Calculated properties

At the DFT-r2SCAN level, La2Pd4ZnAs3 (P-4m2) shows a D(EF) of 0.46 per eV per atom.
According to DFT-r2SCAN, Zr3Ru2Pt (P4/mmm) has a N(EF) with SOC of 0.65 per eV per atom and a cohesion energy calculated with SO coupling of 6.46 eV per atom.
At the DFT-r2SCAN level, Zr2Se3 (Cc) shows a Zr–Se nearest-neighbor distance of 2.60 Å.
According to DFT-r2SCAN, TaNb6 (I4/mmm) has an absorption cross section per unit volume of a small sphere in water from 400 to 700 nm of 13 μm²/μm³ and an absorption cross section per unit volume of a small sphere in water from 700 to 1350 nm of 4.5 μm²/μm³.
At the DFT-r2SCAN level, BaBi(SeO3)2Cl (Cmc2_1) shows a volumetric mass density of 5.72 g/cm³.
At the DFT-r2SCAN level, Ti4NbIn3 (I4/mmm) shows an incompressibility of 117 GPa.
According to DFT-r2SCAN, YZrB4 (P6/mmm) has a plasma frequency of 5.18 eV, an RMS Fermi velocity of 7.11 ×10⁵ m/s, a ρ·λ of 13.5 ×10⁻¹⁶ Ω m², a plasma frequency along the direction where it is lowest of 4.86 eV, a maximum plasma frequency of 5.33 eV and a ρλ product along the best axis of 12.6 ×10⁻¹⁶ Ω m².
At the DFT-r2SCAN level, LaMnCoSi2 (I-4m2) shows a formation enthalpy of -0.61 eV per atom.
According to r2SCAN+U, Y3CrO6 (R-3) has a mean Bader effective charge QB of Y of 2.21 e, a mean Bader effective charge QB of Cr of 1.86 e and a mean Bader effective charge QB of O of -1.41 e.
According to DFT-r2SCAN, TaPdPt3 (C2/c) has an ε2 at 0.5 eV excluding the intraband (Drude) term of 88, an ε2 at 0.75 eV excluding the intraband (Drude) term of 57, an ε2 at 1 eV excluding the intraband (Drude) term of 41, an ε2 at 1.25 eV excluding the intraband (Drude) term of 33, an ε2 at 1.5 eV excluding the intraband (Drude) term of 27 and an ε2 at 2 eV excluding the intraband (Drude) term of 26.
According to DFT-HSE06, Cs2PbZn2S4 (C2/m) has a calculated minimum direct band gap of 2.60 eV, a calculated fundamental gap including spin–orbit effects of 2.11 eV and a calculated min. direct gap (incl. SOC) of 2.39 eV.
According to DFT-r2SCAN, KAgMgF4 (I4mm) has a formation enthalpy of -2.83 eV per atom.
At the DFT-r2SCAN level, VRu2Pt (P4/mmm) shows a maximum ρλ over the transport axes of 9.06 ×10⁻¹⁶ Ω m².
According to DFT-HSE06, Na3BiMg2O6 (C2/m) has a calculated Eg of 3.57 eV.
At the r2SCAN+rVV10 level, Ba3Pt2Sb4 (C2/m) shows an ε2 at 0.5 eV excluding the intraband (Drude) term of 33, an ε2 at 0.75 eV excluding the intraband (Drude) term of 33, an ε2 at 1 eV excluding the intraband (Drude) term of 22, an ε2 at 1.25 eV excluding the intraband (Drude) term of 17, an ε2 at 1.5 eV excluding the intraband (Drude) term of 15 and an ε2 at 2 eV excluding the intraband (Drude) term of 12.
According to r2SCAN+U, Cs4KPu3O12 (I4/m) has a magnetic moment of 0.25 μ_B/atom.